First-principles data

[PBE0] BaSr3Sn2O8 in No. 8 (remark: doubtful: it includes the strain energy of another functional's geometry): energy of mixing from Sr2SnO4 and Ba2SnO4 in the Cmce structure = 10.50 meV/atom